DFT results

DFT (r2SCAN) gives BaCo₆As₄ (space group I4/mmm) an average Bader volume of Ba of 25.0 Å³, an average Bader volume of Co of 12.0 Å³ and an average Bader volume of As of 18.5 Å³.
DFT (r2SCAN) gives aluminum selenite (space group P6₃/m) an electron effective mass of 1.80 mₑ.